First-principles data

r²SCAN+U gives LaCu7O12 (Im-3) a V/N of 9.7 Å3/atom.
r2SCAN predicts that SrLaO2(O2) (Cm, monoclinic) has a V/N of 16.6 Å3/atom.
r2SCAN predicts that MnRuAl2 (P4/mmm, tetragonal) has a V/N of 13.4 Å3/atom.
r2SCAN predicts that sigma-phase Ta2Al has a V/N of 17.0 Å3/atom.
r2SCAN gives Y3Cu2 (Cmmm, orthorhombic) a V/N of 24.2 Å3/atom.
r2SCAN gives InAl2P3 (Cc, monoclinic) a V/N of 22.0 Å3/atom.
HSE06 predicts that Sr4Ti3Nb2O15 (R-3m, rhombohedral) has a V/N of 12.5 Å3/atom.
r2SCAN predicts that LaNb7O12 (P21/c, monoclinic) has a V/N of 12.5 Å3/atom.